Q: What does RPBE on rescaled r2SCAN geometries give for Ta2Si in I4/mcm?
A: The bulk electronic density of states at EF is 0.529 states/(eV atom).